Calculated properties

At the AM05+SOC level, AlCuMoNi in F-43m, no. 216 shows a net spin moment of 0.15 μB per atom.
At the MACE-MPA-0+D3(BJ) (machine-learned potential) level, N2OSr3Zn in P4/mmm, no. 123 (remark: without LO-TO splitting) shows a maximum zone-center phonon frequency (no LO-TO splitting) of 657 cm⁻¹.
According to AM05, CdScS2 in R-3m has a density of states within about 0.2 eV of the Fermi energy of 0.649 states/eV per atom and a mean magnitude of the group velocity on the Fermi surface of 3.206 10⁵ m/s.
At the PET-MAD-S 1.6+D3(BJ) (machine-learned potential) level, CaMgO8S2 in R-3, no. 148 (remark: without LO-TO splitting) shows a maximum zone-center phonon frequency (no LO-TO splitting) of 1177 cm⁻¹.
At the HSE06 level, CuHg2InSe4 in I-42m, no. 121 (on the lattice of CuHg2GaSe4) shows a calculated VBM–CBM gap of 0.41 eV.
At the PET-OMat-S+D3(BJ) (machine-learned potential) level, wurtzite aluminum arsenide (at 2 GPa) shows an average κ_L at 300 K of 61.75 W/(m K), an in-plane (⊥ c) lattice thermal conductivity at 300 K of 59.52 W/(m K), a lattice thermal conductivity parallel to c (300 K) of 66.20 W/(m K) and an isotropic average of the lattice thermal conductivity tensor at 300 K in the absence of isotopic disorder of 61.75 W/(m K). Experimentally, AlAs (F-43m) at ambient pressure has a thermal conductivity of 0.91 W/(cm K) and a thermal conductivity of 0.8 W/(cm K) (300 K).
According to optPBE-vdW, ordered InTe0.5Se0.5 in P-6m2, no. 187 has a stiffness matrix element C44 of 6.54 GPa and a Poisson's ratio (Voigt–Reuss–Hill average) of 0.272.
According to r2SCAN, AgInSe2 (silver indium selenide) in R-3m, no. 166 (+1.5% uniaxial strain along [1-100]) has a lowest zone-center optical phonon frequency (negative if imaginary) of 37.32 cm⁻¹.